First-principles data

monoclinic Be2Zn2Te3S [Cm] by mTASK => electron effective mass 0.33 electron masses